Within HSE06 on r2SCAN geometries, a Zn atom (bonded to 4 O; 3.49 Å from the defect) at an O vacancy holding two H (charge +2; as one H on metal and a hydroxyl; the missing O was bonded to 2 In, 1 Ga and 1 Zn; nearest metals Ga at 1.9 Å, In at 2.2 Å, In at 2.6 Å, Zn at 2.6 Å and Zn at 3.5 Å) in amorphous InGaZnO4 of low density (4.75 g/cm³) (remark: such values missed their lab check; a learned potential made the glass; the sign means little, as η is near 1) is found to have a quadrupole coupling C_Q of ⁶⁷Zn of -18.7 MHz.